formula, symmetry, case, method, result
Zn3Te2Se, Imm2, temperature: 300, r2SCAN+rVV10, "c-axis phonon thermal conductivity κph at T = 300 K (Boltzmann transport equation, r²SCAN meta-GGA) 11.93 W m-1 K-1"
Ti2AlSi3, Amm2, -, PBEsol, bulk modulus B0 136 GPa
In3GeO6, R-3, -, r²SCAN, intrinsic resistivity at 300 K 22.2 μΩ-cm
Mg2MnWO6, R3, -, r2SCAN+U, frequency of the lowest-lying optical mode 157 cm⁻¹